Computed values

At the DFT (r2SCAN) level, Cd8O7Te (space group Fm-3m) shows a modulus of rigidity (G) of 39 GPa and a Young's modulus of elasticity of 106 GPa.